First-principles data

Formula & Symmetry & Theory & c$_{44}$ [GPa] & ν (Hill average) & Polycrystalline longitudinal sound velocity [km/s] & Transverse wave speed c$_T$ in a polycrystalline solid [km/s] & Θ$_D$ (elastic) [K] \\
\hline
trigonal MgP$_2$O$_6$ & P$\bar{3}$1m & PET-OMAD-S (machine-learned potential) & 71.46 & 0.232 & 9.226 & 5.447 & 872.5 \\